Computed values

Crystal  Symmetry  Functional  Remark  Formation enthalpy [eV atom⁻¹]  lab value
Sc6S2Se2Te5  C2/m  r2SCAN  doubtful: it includes the strain energy of another functional's geometry  -1.7  -
Ru3As2  P-3m1  RPA@r2SCAN  doubtful: it includes the strain energy of another functional's geometry  -0.1  -
CaNi3Al2  P6/mmm  HSE06  doubtful: it includes the strain energy of another functional's geometry  -0.5  -
SrGe4Se2S3  Immm, #71  vdW-DF2  -  -0.7  -
TiTaAl6  C2/m, #12  HSE06  doubtful: it includes the strain energy of another functional's geometry  -0.4  -
NiSi2  Pnnm, #58  r2SCAN+rVV10  -  -0.2  NiSi2 (Fm-3m): formation enthalpy = -92.9 kJ/mol (298 K)
In3GaTe2S2  Cm, #8  PBEsol+D3(BJ)  doubtful: it includes the strain energy of another functional's geometry  -0.4  -
BaCu2HfTe4  I222, #23  PBEsol  -  -0.6  -